Simulation summary

We ran AM05 on wurtzite AlSb (P6$_3$mc, #186) and found that its E − E$_{ZB}$ is 7.43 meV atom⁻¹.
We ran r2SCAN+SOC on Nb6CN5 (P-6m2) and found that its calculated E$_{gap}$ is 0.00 eV.
We ran DFT (LDA) on AgCuTlInTe4 (I-4) and found that its volume is 31.4 A^3/atom.
When WNb2Mo3 (Amm2) is calculated with DFT-r2SCAN, the volume is 16.4 A^3/atom.
As measured, unstrained GeO2 (rutile, P42/mnm) has a band gap of 4.68 eV. When alpha-cristobalite GeO$_2$ (P4$_1$2$_1$2, #92) (+2.25% [100] uniaxial strain, lateral dimensions fixed) is calculated with HISS, the calculated E$_{gap}$ is 6.80 eV.
When 4H-Ge (P6$_3$/mmc, #194) is calculated with GW (G0W0@HSE06), the calculated E$_g$^dir is 0.789 eV.
When Nb3Rh (Pm-3n) (-0.5% uniaxial strain along [110]) is calculated with DFT-r2SCAN, the lowest Γ-point phonon frequency excluding acoustic modes (imaginary reported as negative) is 109.4 cm⁻¹.
When HfZr$_2$CN$_2$ (Imm2, #44) is calculated with r2SCAN+rVV10, the calculated E$_{gap}$ is 0.00 eV.
When Sc$_2$AgGa (P4/mmm, #123) is calculated with DFT-r2SCAN, the formation enthalpy is -0.50 eV atom⁻¹.
We ran HISS on CdHg3Te3Se (Cm) and found that its electron effective mass is 0.04 m_0.
We ran HSE06+D3(BJ) on V4Te7Se (P3m1) and found that its spin polarization near E$_F$ is 22.48 % and its maximum local spin moment is 1.781 μ_B.
We ran DFT (LDA) on CaSnF$_6$ (P312, #149) (8 GPa) and found that its static relative permittivity is 9.1.